Calculated properties

[DFT (PBEsol)] beta-Ge3N4 (space group P63/m), (0001) surface, 7.7 Å film: conduction band minimum below the vacuum level = 5.2 eV
[DFT (r2SCAN)] SnTiS4, (110) thin film, approximately 8 Å thick, indexed in the unit cell of the ordered structure: conduction band minimum below the vacuum level = 5.5 eV
[hybrid DFT (HSE06)] SrCaH4, (010) film, about 14 Å thick (on the ordered crystal's own axes), with Cl for the outermost H: conduction band minimum below the vacuum level = 1.9 eV
[rev-vdW-DF2] tungsten sulfoselenide (space group C2/m, No. 12), two-dimensional (2D) nanosheet, 2-layer slab: conduction band minimum below the vacuum level = 3.9 eV
[r2SCAN+rVV10] BC8 silicon, (110)-oriented surface, 14.1 Å film with H-terminated surfaces: conduction band minimum below the vacuum level = 4.4 eV
[PBEsol+D3(BJ)] ZnCdSSe (space group R3m, No. 160), (11-20)-oriented surface, 8.1 Å thick layer: conduction band minimum below the vacuum level = 4.1 eV
[DFT (PBE)] Y2Sc2InN5 (space group I4mm), (110) surface, 7.0 Å film: conduction band minimum below the vacuum level = 2.2 eV
[DFT (LDA)] hafnium disulfide, two-dimensional (2D) nanosheet: conduction band minimum below the vacuum level = 6.1 eV
[HSE06@PBE] HZO (space group P21/m, No. 11), (010)-oriented surface, 5.4 Å thick layer: conduction band minimum below the vacuum level = 1.6 eV
[DFT (PBEsol)] β-Si3N4 (space group P63/m), (0001) surface, 5.8 Å film: conduction band minimum below the vacuum level = 3.9 eV [experimental value: Si3N4 (amorphous): electron affinity 2 eV]
[HSE06@PBE] ferroelectric sodium nitrite, (100)-oriented surface, 3.5 Å thick layer: conduction band minimum below the vacuum level = 2.2 eV
[DFT (r2SCAN)] 1T-tin diselenide, two-dimensional (2D) nanosheet, 5-layer slab: conduction band minimum below the vacuum level = 5.3 eV [experimental value: SnSe2 (P-3m1): electron affinity 5.18 eV (n-type)]